trigonal YScInN3 (P3m1) (constrained to the YScGaN3 lattice) was studied in GGA-PBE, where its average distance from each atom to its closest neighbor equals 2.265 Å and its mean distance between the indium site and the 6 closest atoms equals 2.299 Å.

orthorhombic ordered Hf0.5Ti0.5Si2 (Amm2) (under uniaxial strain of +1.5% in the [100] direction, other dimensions fixed) was studied in GGA-PBE, where its average distance from each atom to its closest neighbor equals 2.556 Å, its shortest center-to-vertex distance in the Si coordination polyhedron equals 2.424 Å and its maximum first-shell Si–neighbour separation r_max equals 2.804 Å.

triclinic K4SnO4 (P-1) (-1.5% biaxial (001) strain at constant perpendicular cell length) was studied in GGA-PBEsol, where its average distance from each atom to its closest neighbor equals 2.268 Å, its shortest center-to-vertex distance in the Sn coordination polyhedron equals 1.966 Å and its maximum first-shell Sn–neighbour separation r_max equals 1.986 Å.

A 2D slab of PdNb2S6 (isotropic in-plane strain of +1.2%) was studied in GGA-PBE, where its average distance from each atom to its closest neighbor equals 2.421 Å, its separation of the outermost nuclei along the surface normal equals 3.616 Å, its shortest center-to-vertex distance in the Nb coordination polyhedron equals 2.495 Å and its maximum first-shell Nb–neighbour separation r_max equals 2.628 Å.

monoclinic SnCd3Se3Te (Pm) (constrained to the SnGe3Se3Te lattice) was studied in rVV10, where its average distance from each atom to its closest neighbor equals 2.846 Å and its mean distance between the cadmium site and the 3 closest atoms equals 2.894 Å.

Within GGA-PBEsol, rhombohedral SrCeH6 (R-3m) (shear strain of +3.38% between the [0001] and [1-100] directions) is found to have an average distance from each atom to its closest neighbor of 2.118 Å, a shortest center-to-vertex distance in the Ce coordination polyhedron of 2.242 Å and a maximum first-shell Ce–neighbour separation r_max of 2.469 Å.

Within GGA-PBEsol, a 2D slab of MoSTe (isotropic in-plane strain of +3%) is found to have an average distance from each atom to its closest neighbor of 2.527 Å, a separation of the outermost nuclei along the surface normal of 3.293 Å, a shortest center-to-vertex distance in the Mo coordination polyhedron of 2.438 Å and a maximum first-shell Mo–neighbour separation r_max of 2.704 Å.

Within GGA-PBEsol, AgZn (Pm-3m) (on the lattice of MnZn) is found to have an average distance from each atom to its closest neighbor of 2.546 Å and a mean distance between the silver site and the 8 closest atoms of 2.546 Å.

rhombohedral In5Sb4Bi (R3m) (constrained to the Ga5Sb4Bi lattice) was studied in GGA-PBE, where its average distance from each atom to its closest neighbor equals 2.705 Å and its mean distance between the indium site and the 4 closest atoms equals 2.712 Å.

Within GGA-PBEsol, tetragonal BeZnSnGeP4 (I-4) (shear strain of +2.25% between the [001] and [110] directions) is found to have an average distance from each atom to its closest neighbor of 2.248 Å, a shortest center-to-vertex distance in the Be coordination polyhedron of 2.150 Å and a maximum first-shell Be–neighbour separation r_max of 2.179 Å.

Within r2SCAN meta-GGA, orthorhombic Ag6InSn (Pmm2) (+1.5% biaxial (100) strain at constant perpendicular cell length) is found to have an average distance from each atom to its closest neighbor of 2.924 Å, a shortest center-to-vertex distance in the Ag coordination polyhedron of 2.882 Å and a maximum first-shell Ag–neighbour separation r_max of 3.133 Å.

monoclinic Li2NiAlO4 (C2/m) (+3% biaxial (001) strain at constant perpendicular cell length) was studied in GGA-PBEsol, where its average distance from each atom to its closest neighbor equals 1.940 Å, its shortest center-to-vertex distance in the Al coordination polyhedron equals 1.886 Å and its maximum first-shell Al–neighbour separation r_max equals 1.960 Å.

Within PBE+D3(BJ), hexagonal ScB2N3 (P-6m2) (constrained to the AlB2N3 lattice) is found to have an average distance from each atom to its closest neighbor of 1.673 Å and a mean distance between the scandium site and the 3 closest atoms of 1.898 Å.

Within GGA-PBE, hexagonal HfWN2 (P-6m2) (shear strain of +6.75% between the [0001] and [11-20] directions) is found to have an average distance from each atom to its closest neighbor of 2.161 Å, a shortest center-to-vertex distance in the Hf coordination polyhedron of 2.269 Å and a maximum first-shell Hf–neighbour separation r_max of 2.455 Å.

Within GGA-PBEsol, a 2D slab of C (-2% in-plane uniaxial strain perpendicular to the shortest lattice vector) is found to have an average distance from each atom to its closest neighbor of 1.397 Å, a separation of the outermost nuclei along the surface normal of 0.000 Å, a shortest center-to-vertex distance in the C coordination polyhedron of 1.397 Å, a maximum first-shell C–neighbour separation r_max of 1.413 Å and an in-plane strain perpendicular to the loading direction of 0.400 %.

Pt4Ge3Si3 (Pm) (+4.5% shear strain between [100] and [001]) was studied in GGA-PBEsol, where its average distance from each atom to its closest neighbor equals 2.430 Å, its shortest center-to-vertex distance in the Ge coordination polyhedron equals 2.404 Å and its maximum first-shell Ge–neighbour separation r_max equals 2.866 Å.